First-principles data

We ran DFT-r2SCAN on tetragonal TaVCN (P4/mmm) and found that its density of states within about 0.2 eV of the Fermi energy is 0.534 states/eV per atom and its mean Fermi speed is 5.323 10⁵ m/s.

When LaTaO4 (Cmc21) is calculated with DFT-PBE, the formation energy from the elements is -3.3 eV atom⁻¹.

Experimentally, LiNbO3 (R3c) has an optical gap of 3.8 eV (optical absorption). When ilmenite-type LiNbO3 (R-3) is calculated with HSE06@PBE, the calculated E_gap is 5.9 eV.

In experiments on unstrained NbO2 (I41/a), the density is 5.9 g/cm³ (X-ray). We ran DFT-PBEsol on tetragonal niobium oxide NbO2 (I4_1/amd) (biaxial ε∥ = +3%, (001) plane) and found that its lattice constant a is 4.122 angstrom, its unit cell dimension c is 8.627 angstrom, its mass density is 5.660 g/cc, its mean NN distance is 2.062 angstrom, its shortest center-to-vertex distance in the Nb coordination polyhedron is 2.062 angstrom and its maximum distance from Nb to its first-shell neighbors is 2.110 angstrom.